VMnAl₂ (space group P4/mmm, #123), -1.5% biaxial strain in the (001) plane | DFT (LDA) | volume: 12.8 Å³/atom
Ag₆AsPS₆ (space group R3, #146) | PET-OMAD-S (machine-learned potential) | formation energy: -0.09 eV/atom
Ti₂Fe₇ (space group Fmmm, #69) | EAM (force field) | shear modulus (Hill average): 68.37 GPa | Young's modulus (Hill average): 180.5 GPa | Poisson's ratio (Hill average): 0.320 | longitudinal speed of sound in a polycrystal: 6.086 km/s | transverse speed of sound in a polycrystal: 3.133 km/s | elastic Debye temperature: 445.5 K
Hg₂Pb₃SSe₄ (space group R3m, #160) | DFT (LDA) | volume: 32.3 Å³/atom